DFT results

crystal & space group & theory & remark & mixing enthalpy with respect to I4/m In₄GaN₅ and I4/m In₄GaAs₅ [meV per atom] \\
\hline
In₄GaAs₃N₂ & C2/m, No. 12 & PET-MAD-S 1.6 (machine-learned potential) & doubtful: the cell and its end members may not have kept one structure & 191.7 \\